{"compound": "trirutile MgTa2O6", "system": "Mo-on-Mg substitution (Mo_Mg), 1/4 substitution", "method": "PBEsol+DMFT", "max. long-lived d moment (PM state) [μ_B]": 1.893, "max. d-shell μ_inst [μ_B]": 2.213}
{"compound": "tetragonal lanthanum cobalt platinum arsenide La2Co3PtAs4", "space_group": "P-4m2", "system": "neutral La on the Co site (La_Co) (4-fold site), 30-atom simulation cell", "method": "PBEsol", "DOS near EF (about ±0.4 eV) [states/eV per atom]": 0.487, "near-EF spin polarization [%]": -5.91, "M_tot per cell [μ_B]": 2.089, "maximum site-projected spin moment [μ_B]": 0.985}
{"compound": "monoclinic barium zinc oxide Ba2ZnO3", "space_group": "C2/c", "system": "Y-on-Ba substitution (Y_Ba) (site 1 of 2), 1/8 substitution", "method": "vdW-DF2", "remark": "doubtful: it includes the strain energy of another functional's geometry", "ΔE_sub [eV]": 0.47}
{"compound": "In2Al3Sb5", "space_group": "Imm2", "system": "(100) surface, 8.9 Å film", "method": "r2SCAN+rVV10", "electron affinity [eV]": 3.96}